DFT results

- orthorhombic Cm2S3 in Pnma: r2SCAN meta-GGA Bader partial charge averaged over Cm sites 1.85 e, average QTAIM charge of S -1.23 e
- HgCdTe2 in Pmn21: r2SCAN+rVV10 average QTAIM charge of Hg 0.18 e, average QTAIM charge of Cd 0.60 e, average QTAIM charge of Te -0.39 e
- tetragonal Ag-Zn compound Ag3Zn in P4/mmm: r2SCAN meta-GGA average QTAIM charge of Ag -0.10 e, average QTAIM charge of Zn 0.29 e
- monoclinic Rb4Hf3S14 (rubidium hafnium sulfide) in C2/c: r2SCAN+rVV10 average QTAIM charge of Rb 0.84 e, average QTAIM charge of Hf 2.14 e, average QTAIM charge of S -0.70 e
- tetragonal Ag3RuO4 (silver ruthenium oxide) in P4122: r2SCAN meta-GGA average QTAIM charge of Ag 0.64 e, average QTAIM charge of Ru 2.07 e, average QTAIM charge of O -1.00 e
- monoclinic Gd(SO4)Cl in P21/c: r2SCAN meta-GGA average QTAIM charge of Gd 2.29 e, average QTAIM charge of S 4.13 e, average QTAIM charge of Cl -0.73 e, average QTAIM charge of O -1.43 e
- monoclinic TlSn2Cl6 (thallium tin chloride) in C2/m: r2SCAN+rVV10 average QTAIM charge of Tl 0.78 e, average QTAIM charge of Sn 1.48 e, average QTAIM charge of Cl -0.62 e
- K4Np3VTe8 in R-3m: r2SCAN+rVV10 average QTAIM charge of K 0.79 e, average QTAIM charge of Np 1.68 e, average QTAIM charge of V 1.15 e, average QTAIM charge of Te -1.17 e
- rhombohedral La8AsSe3S4 in R-3m: r2SCAN+rVV10 average QTAIM charge of La 1.57 e, average QTAIM charge of As -1.80 e, average QTAIM charge of Se -1.46 e, average QTAIM charge of S -1.60 e
- trigonal Rb3KMn2Cl8 (rubidium potassium manganese chloride) in P-3m1: r2SCAN+U+rVV10 average QTAIM charge of Rb 0.89 e, average QTAIM charge of K 0.83 e, average QTAIM charge of Mn 1.40 e, average QTAIM charge of Cl -0.79 e
- rhombohedral Sr2Au6GaSi (strontium gold gallium silicide) in R-3m: r2SCAN meta-GGA average QTAIM charge of Sr 1.50 e, average QTAIM charge of Au -0.81 e, average QTAIM charge of Ga 0.59 e, average QTAIM charge of Si 1.26 e
- monoclinic VMoO5 (vanadium molybdenum oxide) in Cm: r2SCAN+U+rVV10 average QTAIM charge of V 2.29 e, average QTAIM charge of Mo 2.72 e, average QTAIM charge of O -1.00 e
- Au4GeBi5 in C2/m: r2SCAN+rVV10 average QTAIM charge of Au -0.61 e, average QTAIM charge of Ge 0.48 e, average QTAIM charge of Bi 0.39 e
- tetragonal Sr2GeN2 in P42/mbc: r2SCAN meta-GGA average QTAIM charge of Sr 1.46 e, average QTAIM charge of Ge 0.63 e, average QTAIM charge of N -1.77 e
- trigonal Ba3MnGe2O8 in P-3m1: r2SCAN+U average QTAIM charge of Ba 1.60 e, average QTAIM charge of Mn 1.58 e, average QTAIM charge of Ge 2.37 e, average QTAIM charge of O -1.39 e
- monoclinic TlCoRhSe3 (thallium cobalt rhodium selenide) in P21/m: r2SCAN meta-GGA average QTAIM charge of Tl 0.59 e, average QTAIM charge of Co 0.64 e, average QTAIM charge of Rh 0.32 e, average QTAIM charge of Se -0.52 e
- LaPd4S2 in P42/mnm: r2SCAN meta-GGA average QTAIM charge of La 1.72 e, average QTAIM charge of Pd -0.05 e, average QTAIM charge of S -0.76 e
- hexagonal Tm-Ni-Ga compound TmNi3Ga2 in P6/mmm: r2SCAN meta-GGA average QTAIM charge of Tm 1.63 e, average QTAIM charge of Ni -0.55 e, average QTAIM charge of Ga 0.01 e
- Mg8RuGa2 in C2/m: r2SCAN meta-GGA average QTAIM charge of Mg 1.42 e, average QTAIM charge of Ru -5.43 e, average QTAIM charge of Ga -2.97 e
- Ba3Cu2Ga9 in Immm: r2SCAN meta-GGA average QTAIM charge of Ba 1.15 e, average QTAIM charge of Cu -0.28 e, average QTAIM charge of Ga -0.32 e
- CsTlGeI4 in I4mm: r2SCAN+rVV10 average QTAIM charge of Cs 0.83 e, average QTAIM charge of Tl 0.68 e, average QTAIM charge of Ge 0.73 e, average QTAIM charge of I -0.56 e
- tetragonal Mg-Hf-In compound MgHf2In in P4/mmm: r2SCAN meta-GGA average QTAIM charge of Mg 1.47 e, average QTAIM charge of Hf 0.12 e, average QTAIM charge of In -1.71 e
- tetragonal Hf-Mo-Ir compound Hf2MoIr in P4/mmm: r2SCAN meta-GGA average QTAIM charge of Hf 1.43 e, average QTAIM charge of Mo -0.79 e, average QTAIM charge of Ir -2.07 e
- trigonal Cs3RbZn2Cl8 (cesium rubidium zinc chloride) in P-3m1: r2SCAN+rVV10 average QTAIM charge of Cs 0.89 e, average QTAIM charge of Rb 0.84 e, average QTAIM charge of Zn 1.17 e, average QTAIM charge of Cl -0.73 e
- monoclinic C15H7N3S2 in P21/m: r2SCAN+rVV10 average QTAIM charge of C 0.15 e, average QTAIM charge of H 0.10 e, average QTAIM charge of N -1.28 e, average QTAIM charge of S 0.45 e
- monoclinic Ca8In2Ge (calcium indium germanide) in C2/m: r2SCAN meta-GGA average QTAIM charge of Ca 1.18 e, average QTAIM charge of In -3.19 e, average QTAIM charge of Ge -3.05 e
- orthorhombic GaPaV2O8 (gallium protactinium vanadium oxide) in Cmmm: r2SCAN meta-GGA average QTAIM charge of Ga 2.04 e, average QTAIM charge of Pa 3.02 e, average QTAIM charge of V 2.20 e, average QTAIM charge of O -1.18 e
- trigonal Ni2ZnGe2 (nickel zinc germanide) in P-3m1: r2SCAN meta-GGA average QTAIM charge of Ni -0.27 e, average QTAIM charge of Zn 0.38 e, average QTAIM charge of Ge 0.08 e
- triclinic C32H26Mn2N4O10 in P-1: r2SCAN+rVV10 average QTAIM charge of N -1.36 e, average QTAIM charge of H 0.17 e, average QTAIM charge of Mn 1.54 e, average QTAIM charge of C 0.34 e, average QTAIM charge of O -1.29 e
- orthorhombic Ba2BiMnS5 (barium bismuth manganese sulfide) in Cmc21: r2SCAN+rVV10 average QTAIM charge of Ba 1.49 e, average QTAIM charge of Bi 1.34 e, average QTAIM charge of Mn 1.22 e, average QTAIM charge of S -1.11 e
- monoclinic Zn3TeSe2 in Cc: r2SCAN+rVV10 average QTAIM charge of Zn 0.75 e, average QTAIM charge of Te -0.60 e, average QTAIM charge of Se -0.83 e
- tetragonal Sc2TaCo5B2 (scandium tantalum cobalt boride) in P4/mbm: r2SCAN meta-GGA average QTAIM charge of Sc 1.57 e, average QTAIM charge of Ta 0.98 e, average QTAIM charge of Co -0.58 e, average QTAIM charge of B -0.61 e